ordered AlAs0.25P0.25Sb0.5 (No. 6)
functional: PBE
shortest distance from As to its first shell of neighbours: 2.479 Å
longest distance from As to its first shell of neighbours: 2.518 Å

Sr2LaNiO5 (No. 36)
functional: PBE+U
formation energy: -2.70 eV/atom

HfMoSi2C4 (No. 156), (0001) plane strained biaxially by -1%
functional: PET-OMat-S (machine-learned potential)
volume: 12.3 Å³/atom

WMo2ReS8 (No. 156)
functional: GFN1-xTB (tight binding)
theoretical band gap: 0.00 eV